Computed values

Within r²SCAN, Ta4MoC4 [I4/m] is found to have a net magnetic moment of 0.00 μB/atom.
ScRhSb [F-43m] was studied in r²SCAN, where its surface energy of the lowest termination of the easiest face equals 0.82 J/m² and its work function of the lowest termination of the easiest face equals 4.28 eV.